Calculated properties

formula  symmetry  system  functional  remark  ¹⁷O A-tensor eigenvalue of smallest magnitude [MHz]  principal component of A(¹⁷O) with the second-largest magnitude [MHz]  largest-magnitude principal value of the ¹⁷O hyperfine tensor [MHz]  core contribution to the ¹⁷O Fermi contact term [MHz]
hafnium oxide  Pca2₁, orthorhombic  Oᵢ defect, charge -1, spin 1/2, about C1 symmetry, nucleus: O with 1 O at 2.00 Å and 3 Hf at 2.06 to 2.32 Å, part of the defect, 2.0 Å from the atom with the most spin  HSE  this charge is never the stable one; the electron may be partly the host's own  -25.2  -25.7  -208  51.9